First-principles data

## HgZn<sub>4</sub>Se<sub>3</sub>Te<sub>2</sub> (space group R3m, no. 160)
PET-MAD-S 1.6 (machine-learned potential) results
ΔE<sub>f</sub>: -0.63 eV/atom

## Sn<sub>4</sub>SeTe<sub>3</sub> (space group P4/mmm, no. 123)
r²SCAN results
ΔE<sub>f</sub>: -0.28 eV/atom

## BiSbO<sub>4</sub> (bismuth antimonate) (space group Cmc2<sub>1</sub>, no. 36)
r²SCAN results
ΔE<sub>f</sub>: -1.46 eV/atom

## Y<sub>3</sub>ScGe<sub>4</sub> (space group Cm, no. 8)
AM05 results
ΔE<sub>f</sub>: -0.92 eV/atom

## Ta<sub>3</sub>Nb<sub>2</sub>Au (space group P4/mmm, no. 123)
r²SCAN+SOC results
ΔE<sub>f</sub>: -0.05 eV/atom

## RhB<sub>2</sub> (space group Pmmn, no. 59)
HSE results
ΔE<sub>f</sub>: -0.17 eV/atom

## InAl6P7 (space group Imm2)
r²SCAN results
ΔE<sub>f</sub>: -0.69 eV/atom

## TaPO (space group P2<sub>1</sub>/c, no. 14)
GGA-PBEsol results
ΔE<sub>f</sub>: -1.45 eV/atom

## Ti<sub>3</sub>InGa<sub>2</sub> (space group P4/mmm, no. 123)
LDA results
ΔE<sub>f</sub>: -0.45 eV/atom

## TaAu<sub>4</sub> (space group C2/m, no. 12)
GGA-PBEsol results
ΔE<sub>f</sub>: -0.03 eV/atom

## CaZn3W4O16 (space group P2)
r²SCAN results
ΔE<sub>f</sub>: -2.30 eV/atom

## Ta3Ti2 (space group I4/mmm)
r²SCAN+SOC results
remark: doubtful: it includes the strain energy of another functional's geometry
ΔE<sub>f</sub>: 0.09 eV/atom